Au1 Na1 O2 in Cmcm by r2SCAN+rVV10 → volume per atom 14.2 Å³ per atom
Fe1 Sb1 Zr1 in F-43m by r2SCAN → total magnetic moment per atom 0.33 Bohr magnetons per atom
In10 S14 Sn1(001) in Pm by r2SCAN (remark: may be polar) → surface formation energy 0.35 J/m2
Hf3 In1 N1(110) in Pm-3m by r2SCAN → surface formation energy 1.70 J/m2
O4 Sn1 Zr1 in P2/c by r2SCAN → theoretical density 6.20 g/cm3, ΔE vs. competing phases 40 meV/atom, E_coh per atom 6.12 eV/atom
Mn2VO5 in C2/c by HSE06 (remark: without scattering by spins) → a-axis lattice thermal conductivity at 300 K (BTE, HSE06) 3.38 W/mK, HSE06-BTE κl ∥ b at 300 K 2.27 W/mK, phonon thermal conductivity along c at 300 K from Boltzmann transport calculations with the HSE06 hybrid functional 2.37 W/mK, κL,avg (300 K, isotopically pure, BTE, HSE06) 2.55 W/mK, HSE06 BTE lattice thermal conductivity κL in the best-conducting direction at 300 K 3.38 W/mK
Br1 Mo1 Nd1 O4 in P-1 by HSE06 (remark: 4f levels left out) → theoretical band gap Eg 2.99 eV
In2 N1 Ti2(0001) in R-3m by r2SCAN → vacuum work function 3.97 eV
M-type GdTaO4 by r2SCAN → phonon mean free path at 50% cumulative lattice thermal conductivity at 300 K (BTE, r2SCAN) 24.3 nm, 4-phonon to total scattering rate ratio for heat-carrying modes (phonon BTE, r2SCAN, 300 K) 5.7 %
ordered Cd0.5Zn0.5Se in P-4m2 by r2SCAN → theoretical density 5.44 g/cm3, ΔE vs. competing phases 15 meV/atom, E_coh per atom 2.69 eV/atom
Ge1 In4 S4 in Pa-3 by r2SCAN+rVV10 → shear modulus of elasticity 19 GPa, Young's modulus (Y) 49 GPa
Ca1 Sb1 Sc1 Te1(10-11) in P63mc by r2SCAN+rVV10 (remark: may be polar) → surface formation energy 0.84 J/m2
calcite-type AlBO3 in R-3c by r2SCAN, harmonic → lowest zone-center optical phonon frequency from r2SCAN (imaginary modes shown as negative) 322 cm⁻¹, r2SCAN frequency of the highest-lying Γ phonon before the LO-TO correction 1266 cm⁻¹, minimum r2SCAN phonon frequency at cell-doubling zone-boundary points (negative if imaginary) 201 cm⁻¹, wavenumber of the largest imaginary mode at the r²SCAN level (written as negative, 0 if absent) 0 cm⁻¹, highest lattice vibrational frequency from the r2SCAN meta-GGA 1452 cm⁻¹, mean vibrational frequency from the r²SCAN functional 615.9 cm⁻¹
Sb2 Sc5 Si2 in Cmce by r2SCAN+rVV10 → shear modulus of elasticity 48 GPa, Young's modulus (Y) 121 GPa
Cd2 Hg2 Mg1 Te5(11-23) in R3m by r2SCAN+rVV10 → surface formation energy 0.39 J/m2
Cu2 Sn1 Te4 Tl2 in Fmm2 by HSE06 → theoretical Eg (direct) 0.93 eV
Ti3GeO8 in C222 by r2SCAN+U+rVV10 → compression modulus 202 GPa
As1 Li3 in P63/mmc by r2SCAN+U+rVV10 → shear modulus of elasticity 33 GPa, Young's modulus (Y) 77 GPa
Ag1 O8 Se2 Tl1 in C2/m by HSE06 → total magnetic moment per atom 0.00 Bohr magnetons per atom
B1 O6 Sc3 in Cmc21 by G0W0@r2SCAN → theoretical Eg,dir − Eg (G0W0, no excitonic effects) 0.01 eV
BaSrLuBiO6 in F-43m, (100) surface by r2SCAN (remark: perhaps lowered by a distortion) → surface formation energy 1.07 J/m2
pseudobrookite MgTi2O5 by r2SCAN+U → shear modulus of elasticity 80 GPa, Young's modulus (Y) 208 GPa [experiment: Young's modulus = 250 GPa (298 K)]
Zn2InSe4 in I-4, (211) surface by r2SCAN+rVV10 → surface formation energy 0.24 J/m2
Co1 La1 O1 P1 in P4/nmm, temperature: 300, mass of: O, mass: 64.0 by Boltzmann equation in the hybrid HSE06, with O's mass set to 64 (remark: without scattering by electrons or spins, k-mesh untested; metallic, and in good metals electrons carry most of the heat; the lattice part leaves out scattering by electrons, so may be too high) → ⟨κl⟩ (300 K, BTE, HSE06, one element assigned a different mass) 14.72 W/mK, lattice thermal conductivity along the most conductive direction at 300 K from the Boltzmann transport equation (HSE06, atomic mass of one element changed) 19.70 W/mK, HSE06 Boltzmann-transport lattice thermal conductivity κl along the poorest-conducting direction at 300 K after mass substitution on one element 4.77 W/mK, κL,max/κL,min at 300 K (HSE06 phonon BTE, mass of one element altered) 4.13, average κL without isotope scattering at 300 K (HSE06 BTE, one element's mass modified) 14.75 W/mK, HSE06 phonon BTE thermal conductivity in the a direction at 300 K with a modified mass for one atomic species 19.70 W/mK
Ag2 Al1 Ga1 Se4 in I-4 by a model fitted to full electron-phonon transport (PBEsol, on bands fitted to HSE06's) → highest direction-averaged electron power factor (PF), modelled by a fit to full matrix elements 7.0 μW/(cm K²)
Mg2NiNb2O8 in C2/c by r2SCAN+U, with HSE06's ε∞ → low-frequency dielectric constant 14.9
Mg1 Se1 Te1 Zn1 in Pca21 by r2SCAN → E_f -0.99 eV/atom
Na3Sr2SbO6 in Fddd, (103) surface by r2SCAN → surface formation energy 0.64 J/m2
I1 Ni2 O6 in C2 by r2SCAN+U → shear modulus of elasticity 71 GPa, Young's modulus (Y) 183 GPa
Na1 Nd1 O2 in I41/amd by PBEsol, with the gap widened to HSE06's (remark: 4f levels left out) → optical dielectric constant ε∞ with the gap opened to match HSE06 3.5, static dielectric constant with the band gap corrected to the HSE06 value 21.8
Mo1 O6 V3 in R3, start: HSE06 by spin-polarised G0W0@HSE06 (with PBEsol+U's spin-orbit coupling added) → Eg (HSE06+G0W0+SOC) 2.04 eV, energy separation between spin-up and spin-down conduction band minima from one-shot GW on HSE06 with spin-orbit interaction 0.00 eV, E(lowest empty d) − E_CBM (G₀W₀/HSE06 + SOC) 0.00 eV
Al1 Ge1 Te3 in R-3 by r2SCAN+rVV10 → E_f -0.30 eV/atom